Simulation summary

| formula | space group | functional | result |
|---|---|---|---|
| trigonal ZrMoN₂ | P3m1 | PBEsol | calculated band gap 0.00 eV |
| WTiGe2Si2 | P4mm | MACE-MPA-0 (machine-learned potential) | shear modulus (Hill average) 99.18 GPa; Young's modulus (Hill average) 240.6 GPa; elastic constant C11 230.2 GPa; elastic constant C12 104.3 GPa; elastic constant C13 69.50 GPa; elastic constant C33 313.0 GPa |